DFT results

Compound	Space group	Case	Theory	Remark	Total energy with respect to the R3m configuration with 50% unlike-atom pairs [meV/atom]
PdPt2Ca3Sr	No. 166	R-3m ordering, 25% unlike pairs	r2SCAN+SOC	doubtful: it includes the strain energy of another functional's geometry	15.27